First-principles data

Calculations on an O atom (bonded to 1 In, 1 Ga and 1 Zn at 1.83 to 2.19 Å) in amorphous oxide with a metal composition of In:Ga:Zn = 4:2:3 (pristine, quenched model 5) with HSE06 on r²SCAN geometries (remark: such values missed their lab check; a learned potential made the glass) yield an electric quadrupole coupling constant C_Q of the O-17 nucleus of 4.91 MHz. With LAK on r²SCAN geometries, we obtain for an H atom (nearest O at 0.995 and 2.49 Å; its O has Zn at 1.89 Å (which has 4 O), Ga at 2.03 Å (5 O), Ga at 2.29 Å (5 O)) at interstitial H (charge 0; as a hydroxyl; nearest metals Ga at 2.1 Å, Ga at 2.4 Å, Zn at 2.4 Å, Ga at 2.6 Å and Ga at 3.3 Å) in amorphous oxide with a metal composition of In:Ga:Zn = 1:4:1 (remark: a learned potential made the glass; it may ionize in a larger cell; this form is never the stable one in HSE06) a s-like net spin within the atom's PAW radius of -0.003 electrons. Calculations on an inhibitor layer of butanethiol (bound by BuSH + OH* → C4H9S* + H2O) on amorphous HfO2 with 6.7 OH per nm² (1.19 nm² cell) with optB88-vdW//r²SCAN+rVV10 (remark: r2SCAN+rVV10 missed its lab check on layers' densities and losses; one patch of a glass that a learned potential made) yield a differential reaction energy per molecule between coverages of 0 and 0.8 nm⁻² of -0.24 eV, a differential reaction energy per molecule between coverages of 0.8 and 1.7 nm⁻² of -0.22 eV, a differential reaction energy per molecule between coverages of 1.7 and 2.5 nm⁻² of -0.26 eV, a differential reaction energy per molecule between coverages of 2.5 and 3.3 nm⁻² of -0.23 eV and a differential reaction energy per molecule between coverages of 3.3 and 4.2 nm⁻² of 0.44 eV. Calculations on a ruthenium-for-tantalum substitution in N3 Ta4 (No. 139) (ordered alloy, lowest of the nonequivalent sites, rich conditions capped by the pure elements or the onset of spontaneous vacancies, other compounds excluded) with optB86b-vdW on r²SCAN geometries (remark: not checked against measurements) yield an E_sol(Ru), Ta-rich, μ_Ru = E_bulk(Ru) of 2.04 eV and an E_sol(Ru), N-rich, μ_Ru = E_bulk(Ru) of 1.25 eV. Calculations on AlN, layered hexagonal, buckling suppressed by constraint, cation-site dopants Mg (12.5%) and Ti (12.5%) (zero pressure, one Al36Mg6Ti6N48 SQS) with r²SCAN+rVV10 (remark: not checked against measurements) yield an energy relative to the wurtzite phase of 95.9 meV per formula unit. With r²SCAN, we obtain for Rh (No. 225) (uniaxial tension along [100] superimposed on a constant hydrostatic pressure of 8 GPa, other stress components relaxed, stress and strain relative to the hydrostatic state) (remark: run without spin, though a magnetic state lies lower at the highest stress; past the first instability in r2SCAN) a minimum phonon frequency over q-points commensurate with a small supercell at a tensile strain of 12.5% (excluding acoustic modes at Γ, imaginary given as negative) of -1.63 THz, a minimum phonon frequency over q-points commensurate with a small supercell at a tensile strain of 15% (excluding acoustic modes at Γ, imaginary given as negative) of -2.75 THz and a minimum phonon frequency over q-points commensurate with a small supercell at a tensile strain of 25% (excluding acoustic modes at Γ, imaginary given as negative) of -4.20 THz. With CCSD(T)//ωB97X-D3(BJ), we obtain for the gas-phase dissociation Si(nPr) → Si + nPr (remark: not checked against measurements) a ΔE_diss(0 K) of 2.81 eV. Calculations on an O atom (bonded to C; O-C 1.15 Å; one of 3 alike) of intact adsorbed W(CO)6 on bare (001) surface of C54-TiSi2 (adsorbed at a surface density of 0.64 × 10¹⁴ per cm²) with r²SCAN on r²SCAN+rVV10 geometries (remark: the thin slab distorts; the surface is metastable, as it has a lower form; at best metastable, as a reacted form is lower) yield a Bader charge on O in the ground state of -1.14 e and an initial-state O 1s CLS range over like atoms (max − min) of 0.46 eV. With B2GP-PLYP-D3(BJ)//ωB97X-D3(BJ), we obtain for the gas-phase dissociative ionization e⁻ + Rh(acac)(C2H4) → Rh(acac)⁺ + C2H4 + 2 e⁻ (acac: acetylacetonato) (remark: not checked against measurements) a minimum energy thermochemically required for the reaction at 0 K of 8.97 eV. With PBEsol ΔSCF on r²SCAN+rVV10 geometries, we obtain for an O atom (in C8H11O2Si; bonded to C and Si; one of 2 alike) of the adsorbed product of the step Si-H* + SiPh(OMe)3 → Si-SiPh(OMe)2* + MeOH on H–Si(100)(2×1) with one Si–H bond per dimer atom (adsorbed at a surface density of 0.85 × 10¹⁴ per cm²) (remark: its lab check passed, but had no case like this; the product may have lower forms) an O 1s core ionization energy (relative to the vacuum level of the surface with no adsorbate, calibrated using one experimental peak) of 536.82 eV. With LC-ωPBE-D3(BJ)/SMD//B3LYP-D4 with no outer waters, we obtain for the aqueous conversion of [In(C7H5O3)(OH)(H2O)4]⁺ (octahedral, singlet, ligand bound by 1 carboxyl O, protonated at phenolic O) to [In(C7H5O3)(OH)(H2O)3]⁺ (octahedral, singlet, ligand bound by 2 carboxyl O, protonated at phenolic O) (balanced by liquid water; ligand, in any protonation state: salicylate) (remark: not checked against measurements) a change in standard Gibbs free energy at 25 °C of 0.4 kJ mol⁻¹. With r²SCAN+rVV10, we obtain for a surface Al atom (bonded to 3 N and H; 0.1 Å below the adsorbate-free surface's top heavy atom) beside reacted SiHMe3 (split into C2H7Si (on Al and N) and CH3 (on Al)) on clean AlN(10-10) slab (adsorbed at a surface density of 1.08 × 10¹⁴ per cm²) (remark: other products may be lower) a length of the shortest aluminum–nitrogen bond of 1.76 Å, a longest Al–N bond length of 1.87 Å and an Al-H bond distance of 1.79 Å. Calculations on dissociative ionization of gas-phase ZnCl(OAc) by electron impact to give Zn(OAc)⁺ + Cl + 2e⁻ with ωB97M-V//ωB97X-D3(BJ) (remark: not checked against measurements) yield a minimum energy thermochemically required for the reaction at 0 K of 12.40 eV. With HSE06 ΔSCF on r²SCAN geometries, we obtain for the zinc–hydrogen complex (Zn_Ga–H_i) in hexagonal GaN (charge 0, atom: Zn with 1 H at 1.81 Å and 3 N at 1.94 Å, part of the defect) (remark: such values missed their lab check, which had only other elements) a Zn 2p core-level shift with respect to Zn_Ga in the -1 charge state of 1.39 eV. With PBE0-D3(BJ)//ωB97X-D3(BJ), we obtain for the dissociation of an isolated LaCl3 molecule into LaCl2 and Cl⁻ upon capture of a free electron (remark: not checked against measurements) a minimum energy thermochemically required for the reaction at 0 K of 1.71 eV. With r²SCAN, we obtain for an In atom (bonded to 5 O; 3.59 Å from the defect) at an O vacancy holding two H (charge +2; as one H on metal and a hydroxyl; the missing O was bonded to 4 In; nearest metals In at 2.1 Å, In at 2.2 Å, In at 2.3 Å, In at 2.7 Å and In at 3.6 Å) in amorphous oxide with a metal composition of In:Ga:Zn = 4:1:1 (remark: not checked against measurements; a learned potential made the glass; includes a lasting rearrangement of the glass; without the cell's charged background, about 0.2 eV higher per unit of positive charge; with the core hole its sign may differ) an initial-state In 1s core-level binding energy shift relative to the In average in the defect-free film of 0.66 eV and a defect-induced initial-state shift in the In 1s binding energy of the same atom of 0.13 eV. With r²SCAN-D4/SMD//B3LYP-D4 with no outer waters and a literature proton hydration energy, we obtain for [Hg(OH)2(H2O)] = [Hg(OH)3]⁻ + H⁺ in aqueous solution (remark: the same calculation in ωB97M-V/SMD missed its lab check; the method's mean absolute error on like measurements is 4.0 log units) an acid ionization constant (pK_a) at 25 °C of 20.9. Calculations on aqueous [RuOF4(H2O)] (octahedral, triplet) with ωB97M-V/SMD//B3LYP-D4 with no outer waters yield an intrinsic atomic orbital partial charge on ruthenium of 2.12 e, an average net charge per F ligand from IAO population analysis of -0.51 e, an IAO charge on the water ligand of 0.16 e, an O(oxo) IAO charge of -0.24 e, an IAO charge on the most positive H of 0.448 e and a spin density condensed to the ruthenium atom of 1.42. Calculations on brittle cleavage parallel to the (311) crystallographic plane of Co1 Si2 (No. 225) (fluorite structure, cleaved between atomic planes 0.40 Å apart, one face Co-terminated and the other Si-terminated) with r²SCAN (remark: may be of another magnetic state; r2SCAN probably overstates the clean faces' magnetism) yield an energy per unit area to pull the two half-crystals rigidly apart by 0.15 Å of 0.146 J m⁻², an energy per unit area to pull the two half-crystals rigidly apart by 0.3 Å of 0.495 J m⁻², an energy per unit area to pull the two half-crystals rigidly apart by 0.45 Å of 0.941 J m⁻², an energy per unit area to pull the two half-crystals rigidly apart by 0.51 Å of 1.129 J m⁻², an energy per unit area to pull the two half-crystals rigidly apart by 0.6 Å of 1.411 J m⁻² and an energy per unit area to pull the two half-crystals rigidly apart by 0.8 Å of 2.008 J m⁻². With LAK on r²SCAN geometries, we obtain for an In atom (bonded to 5 O; 3.21 Å from the defect) at interstitial H (charge +1; as a hydroxyl; nearest metals In at 2.4 Å, In at 2.7 Å, Zn at 2.8 Å, Ga at 2.8 Å and In at 2.9 Å) in amorphous InGaZnO4 (a-InGaZnO4) (remark: such values missed their lab check, which had only other elements; a learned potential made the glass) a ¹¹⁵In quadrupolar coupling constant C_Q of -206 MHz. Calculations on the gas-phase dissociation AlH2Et⁻ → AlH2⁻ + C2H5 with ωB97M-V//ωB97X-D3(BJ) (remark: not checked against measurements) yield a fragmentation energy at 0 K of 2.32 eV. Calculations on Sb4 Ta5 (No. 87) (r2SCAN-relaxed structure) with PBEsol + Boltzmann transport with a constant relaxation time (remark: the same calculation in r2SCAN missed its lab check on Hall coefficients for a constant mean free path; a component's sign depends on the scattering that is assumed) yield a weak-field ordinary Hall coefficient at 295 K with the magnetic field along the a axis of -2.02 ×10⁻¹⁰ m³/C, an initial slope dρ_H/dB of the ordinary Hall resistivity at 295 K for B ∥ c (negative if electron-like) of -12.2 ×10⁻¹⁰ m³/C and an ordinary RH at 295 K (low-field limit, directional average, negative if electron-like) of -5.40 ×10⁻¹⁰ m³/C. Calculations on C on B's site beside P on N's site in free-standing monolayer h-BN with HSE06 (remark: such values missed their lab check) yield a charge-state transition level (1+/0) referenced to the VBM of 2.48 eV, a vacuum-referenced (+1/0) charge transition level of -4.09 eV, a charge-state transition level (0/1-) referenced to the VBM of 5.56 eV and a vacuum-referenced (0/-1) charge transition level of -1.01 eV. With HSE06, we obtain for a stack of HfSiO4 on Si(001) (interface 1, the upper (001) face of Si against HfSiO4) (remark: one small model of the interface; this method missed its lab check) a valence band edge of Si relative to that of amorphous HfSiO4 of 2.76 eV and a CB offset for electrons in silicon at the barrier of amorphous HfSiO4, EC(a-HfSiO4) − EC(Si) of 2.02 eV.